| crystal | case | method | remark | result |
|---|---|---|---|---|
| one N atom replacing one O atom in amorphous In-Ga-Zn oxide (In:Ga:Zn atomic ratio 3:1:1) | O site originally coordinated by Zn (1.92 Å) and two In (2.06 and 2.08 Å) | HISS | a learned potential made the glass; not checked against measurements, and a related check on crystals missed; a single hole may be bound too weakly; one site in one model | effective correlation energy U_eff 0.48 eV |
| gas-phase reaction BMe2(tBu) → BHMe2 + Me2C=CH2 | - | r2SCAN-D4//PBE0-D3(BJ) | the same calculation in ωB97M-V missed its lab check | ΔH^‡(298 K), single step 123.8 kJ/mol |
| isolated Mo adatom on Cu(111) with 25% Ag in the top layer | - | RPBE | not checked against measurements; the added element's arrangement is assumed | minimum activation energy for surface diffusion by hopping 0.341 eV |
| layered hexagonal (held flat) ZnO with Mg on 8.33% of the cation sites | stress-free, one quasi-random Zn44Mg4O48 cell | HSE06 on r2SCAN+rVV10 geometries | not checked against measurements | relative energy (wurtzite phase = 0) 116.0 meV per formula unit |
| amorphous oxide of In and Ga in the atomic ratio 1:5 | 60 Ga atoms, pristine, quenched model 1 | r2SCAN | such values missed their lab check; a learned potential made the glass | ⁷¹Ga C_Q magnitude averaged over all sites 16.3 MHz; mean abs(C_Q) of ⁷¹Ga (31 sites, Ga–O CN = 4) 16.6 MHz; mean abs(C_Q) of ⁷¹Ga (25 sites, Ga–O CN = 5) 16.6 MHz; mean abs(C_Q) of ⁷¹Ga (4 sites, Ga–O CN = 6) 11.3 MHz |
| Si(100)-(2×1), with one OH and one H on each dimer, and every OH on the same side of the row, then modified (OH replaced by Cl: 3.4 per nm²) | recoil ejection of SiCl from the surface, kick along the outward normal to the group SiCl as a whole, which has 3 Si-Si bonds to the surface and whose Si lies 1.95 Å below the highest atom, 1.18 nm² cell at 0 K, one trajectory after a recoil of 10.19 eV | r2SCAN molecular dynamics | - | potential energy gained by the system at time 109.17 fs 7.93 eV; potential energy gained by the system at time 139.97 fs 8.07 eV |
| CH3CH2CH2(ads) → CH3CHCH2(ads) + H(ads) on TiN(100) with mixed N/Ti termination | - | harmonic transition-state theory on r2SCAN+rVV10//rev-vdW-DF2 | the same calculation in rev-vdW-DF2 missed its lab check on barriers | log10 of the forward rate constant in s⁻¹ at 200 °C 1.7; log10 of the forward rate constant in s⁻¹ at 300 °C 3.7; log10 of the forward rate constant in s⁻¹ at 400 °C 5.1; base-10 logarithm of the per-site reverse rate constant in s⁻¹ at 300 °C and unit coverages 8.8 |
| hydroxylated α-cristobalite SiO2(101) (4.9 OH/nm², single silanols) | etch step (*O)3SiF + HCl(g) + H2O(g) → (*O)2SiClF + *OH + H2O(g) (HCl breaking the Si-O back bond, with H2O as the proton's relay), in-plane cell area of 1.63 nm² | RPBE//r2SCAN+rVV10 | not checked against measurements; a better way to the gas may need less | desorption energy of the gas-phase product 0.19 eV |
| MoCl5 adsorbed on bare C54-TiSi2(001) | coverage 0.64 per nm², intact | r2SCAN+rVV10 | not checked against measurements; the thin slab distorts; the surface is metastable, as it has a lower form; at best metastable, as a reacted form is lower in r2SCAN+rVV10 | ΔE_ads (negative means binding) -7.48 eV |
| amorphous oxide of Ga and Zn in the atomic ratio 5:1 | O atom (bonded to 3 Ga; to 4 Ga without the defect; 2.36 Å from the defect) at an O vacancy holding one H (charge -1; as H on metal; the missing O was bonded to 3 Ga; nearest metals Ga at 1.3 Å, Ga at 2.0 Å, Ga at 2.4 Å, Ga at 3.0 Å and Ga at 3.5 Å) | r2SCAN | such values missed their lab check; a learned potential made the glass; metals trap two of the electrons, and in HSE06 such forms are almost never as stable as charge +1 | ¹⁷O QCC (C_Q) 4.70 MHz; asymmetry parameter η of the electric field gradient tensor 0.51 |
| clean Rh(111) surface | C atom (in C2CoNO3; bonded to O and Co, and to Rh of the surface; one of 2 alike) of reacted Co(CO)3(NO) (split into C2CoNO3 (on Rh) and CO (on Rh)), surface concentration Γ = 1.01 nm⁻² | r2SCAN ΔSCF on r2SCAN+rVV10 geometries | not checked against measurements; other products may be lower | C 1s CLS with the bare substrate's work function added, vs. gaseous Co(CO)3(NO) (C site bonded to O and Co) -3.17 eV; initial-state part of the C 1s shift (relative to C bonded to O and Co in gaseous Co(CO)3(NO), after adding the adsorbate-free surface's work function) -0.11 eV; final-state (screening) part of the C 1s shift (relative to C bonded to O and Co in gaseous Co(CO)3(NO), after adding the adsorbate-free surface's work function) -3.06 eV |
| PF3(ads) → PF2(ads) + F(ads) on IrAl(110) with mixed Al/Ir termination | - | harmonic transition-state theory on rev-vdW-DF2 | this method missed its lab check on barriers; no saddle, as the path falls straight to the products | log10 of the forward rate constant in s⁻¹ at 200 °C 10.6; log10 of the forward rate constant in s⁻¹ at 300 °C 10.9; log10 of the forward rate constant in s⁻¹ at 400 °C 11.2; base-10 logarithm of the per-site reverse rate constant in s⁻¹ at 300 °C and unit coverages 9.3; log10 γ at 300 °C, γ = reaction probability per gas-surface collision 0.0 |
| am-Ga2O3 | Ga atom (bonded to 4 O at 1.83 to 1.87 Å) (the 3rd highest in coupling of 3 such), pristine, quenched model 1 | LAK on r2SCAN geometries | such values missed their lab check; a learned potential made the glass | ⁷¹Ga NMR quadrupolar coupling parameter C_Q -13.9 MHz |
| SiGe (F-43m) with N on 1.56% of the Ge sites (3.7×10²⁰ cm⁻³) | ordered alloy, periodic array of neutral dopants, at the undoped r2SCAN lattice, site symmetry 3m, no spin-orbit coupling | LAK on r2SCAN geometries | not checked against measurements | host-core-aligned shift of the valence band maximum (VBM) with doping -0.017 eV; remaining spectral weight at the top of the valence band 94 %; N-projected weight of the valence-band edge 0.8 %; energy of the minority-spin valence band edge relative to the majority-spin edge -0.008 eV |
| vacuum-separated HfO2 (110) slab containing 3 cation planes and constructed from the tetragonal structure (space group P42/nmc) | indices defined for lattice constants 3.6, 3.6, 5.2 Å, nothing adsorbed | one-shot HSE06 on r2SCAN+rVV10 orbitals and geometries | not checked against measurements | E(parent bulk) − E(monoclinic P21/c bulk) 155.5 meV per cation |
| parallel bilayer of BN midway between Ab Bc and Ab Ca stacking | ε_xx = ε_yy = +1%, atomic planes listed from the bottom, A/B/C for anions and a/b/c for cations | optB86b-vdW | not checked against measurements; sensitive to the choice of valence shells | energy relative to Ab Bc stacking 4.62 meV per unit cell; d_int (distance between the layers' facing atomic planes) 3.307 angstrom |
| diffusion of the W vacancy along the (211) twin boundary in C11b WSi2 | - | PBEsol | not checked against measurements; may depend on the cell's width | migration energy along [1-20] 3.70 eV; migration energy along [21-5] 3.70 eV; lowest activation energy for migration along the boundary minus that in the bulk -2.32 eV; migration barrier in the easiest direction minus the bulk's, plus the segregation energy -2.75 eV |
| the gas-phase reaction SiHF3 → SiHF2 + F | - | PBE0-D3(BJ) | - | initial-state Si-F bond length for the ligand that is lost 1.573 angstrom; summed Wiberg-Mayer bond order to the departing ligand 0.69; compliance-based force constant of the bond that breaks 591 N/m; sum of Bader atomic charges over the leaving ligand in the reactant -0.85 e; unrelaxed electronic dissociation energy 666 kJ/mol |
| 6-atom silver nucleus on the clean GaN(10-10) surface | minimum-energy surface-parallel geometry | r2SCAN+rVV10 | - | shortest Ag-Ag distance in the cluster 2.72 angstrom; closest contact with a surface N atom 2.20 angstrom; Σq_Bader over the cluster atoms 0.41 e; total Hirshfeld spin moment of the cluster 0.9 μB; adhesion energy relative to the free cluster frozen in its supported geometry (positive = bound) 5.47 eV |
| amorphous In-Ga-Zn oxide (In:Ga:Zn = 1:3:2) | Ga atom (bonded to 4 O at 1.82 to 1.89 Å) (the highest in coupling of 3 such), defect-free, quenched sample 1 | r2SCAN with semicore states | such values missed their lab check; a learned potential made the glass | ⁷¹Ga NMR quadrupolar coupling parameter C_Q 24.4 MHz |
| gas-phase reaction MoCl4(OiPr) → MoCl3(OiPr) + Cl | - | a collision-limit estimate on ωB97M-V//PBE0-D3(BJ) | not checked against measurements | log10 of the upper-bound first-order rate constant (s⁻¹) in the high-pressure limit at 200 °C -7.6; log10 of the upper-bound first-order rate constant (s⁻¹) in the high-pressure limit at 300 °C -3.3; log10 of the upper-bound first-order rate constant (s⁻¹) in the high-pressure limit at 400 °C -0.3 |
| structurally amorphous CoAl | melt-quenched, begun with parallel moments | PBEsol | a learned potential made the glass | minimum Al–Al nearest-neighbour separation 2.44 angstrom; min. Al-to-Co NN distance 2.22 angstrom; minimum Co–Co nearest-neighbour separation 2.20 angstrom |
| clean Ru(0001) surface | gain peak (mostly the antisymmetric C-H stretch of CH3 bonded to N; the lower in wavenumber of 2 such) in the infrared difference spectrum (after less before, reacting groups only, field normal to the surface, 20 cm-1 line width) of the step Hf(NMe2)4 → Hf(NMe2)3* + NMe2*, simulation cell of 1.0 nm² | r2SCAN+rVV10 | not checked against measurements; the product may have lower forms | infrared intensity per cell of a single line as high as the gain peak 19 km/mol |
| dissociative electron attachment to gas-phase Si(OH)3 forming OH⁻ and Si(OH)2 | - | r2SCAN-D4//ωB97X-D3(BJ) | not checked against measurements | thermochemical onset at 0 K 1.98 eV |
| Ni(iPr-amd) adsorbed on Al/Ni-terminated NiAl(110) | iPr-amd: N,N'-diisopropylacetamidinate | rev-vdW-DF2 | - | nearest-neighbour distance from adsorbate Ni to surface Ni 2.26 angstrom; nearest surface Al distance from adsorbate Ni 2.38 angstrom; nearest surface Al distance from adsorbate N 1.95 angstrom; maximum C-C bond length within the adsorbate 1.53 angstrom; internal Ni-N bond length of the adsorbate 1.88 angstrom; longest C–N bond in the adsorbed species 1.49 angstrom |
| polar o-Hf0.5Zr0.5O2 with 3.12% of the cations replaced by Sr and 1.56% of the O sites left vacant as compensation | stress-free, one SQS (Zr16Hf15SrO63), homogeneous switching, polar layers become spacers and spacers become polar | LDA | the same calculation in r2SCAN+rVV10 missed its lab check; real films switch at far lower fields | E_c,int from the path's maximum slope, forward direction 10.4 MV/cm; intrinsic coercive field from the maximum slope of the switching path, backward 9.4 MV/cm |
| amorphous InGaZnO_x (In/Ga/Zn molar ratio 5/1/6) | Zn atom (bonded to 5 O; 2.98 Å from the defect) at interstitial H (charge -1; as H on metal; nearest metals In at 1.9 Å, Zn at 1.9 Å, Zn at 3.0 Å, In at 3.1 Å and In at 3.3 Å) | HSE06 on r2SCAN geometries | such values missed their lab check; a learned potential made the glass; usually not the lowest form at this charge; the sign means little, as η is near 1 | C_Q (e²qQ/h) of ⁶⁷Zn -19.7 MHz |
| orthorhombic (Pca2_1) Hf0.5Zr0.5O2(111) ferroelectric capacitor with Ru(0001) electrodes at zero bias | 6 cation planes thick, ordered alloy, hcp Ru strained to fit the film, abrupt single-domain model, polarization counted from cubic fluorite, polarized from bottom to top, with one O vacancy in the outermost layer at the bottom interface, one per 45 Å², neutral cell | r2SCAN+rVV10 | not checked against measurements | uncorrected E_vac relative to O2 at 0 K 3.84 eV; Bader electron transfer ΔN (defect → bottom-electrode atoms) 0.86; number of electrons donated by the defect to the top electrode's own atoms (Bader analysis) 0.02 |
| anatase TiO2:Er (2 Er replacing Ti, 1 O vacancy, 16-formula-unit cell) | lowest in energy of the arrangements tried, cell shape and volume relaxed, space group P1, parent anatase cell axes with a ≤ b | PBEsol | the same calculation in PBEsol on the r2SCAN+rVV10 structure missed its lab check; the anatase cell is probably only metastable | optical relative permittivity parallel to a 6.15; high-frequency relative permittivity ε_∞ in the b direction 5.87; c-axis electronic dielectric constant 5.61 |
| Ga/Ta co-substituted Pca2₁ ZrO2 (Ga on 6.25% of cation sites, Ta on 6.25% of cation sites) | zero stress, single Zr28Ga2Ta2O64 SQS, homogeneous polarization switching via Pbcm, O ions crossing the cation planes | HSE06 on r2SCAN+rVV10 geometries | not checked against measurements | switching barrier E_b 158.7 meV per formula unit |
| gaseous IrOCl2 | name: dichlorooxoiridium | ωB97M-V//ωB97X-D3(BJ) | - | GS spin multiplicity 2 |
| gas-phase reaction Ga(dmap) + H2O → Ga(OH) + Hdmap | dmap: 1-dimethylamino-2-propoxo | transition-state theory on ωB97M(2)//PBE0-D3(BJ) | not checked against measurements; the saddle lies below the separated products; the reactants first form a complex; the barrier from the reactants' complex may be much higher | log10 of the pseudo-first-order rate constant in s⁻¹ at 100 Pa of co-reactant and 200 °C 2.9; log10 of the pseudo-first-order rate constant in s⁻¹ at 100 Pa of co-reactant and 300 °C 2.7; log10 of the pseudo-first-order rate constant in s⁻¹ at 100 Pa of co-reactant and 400 °C 2.6 |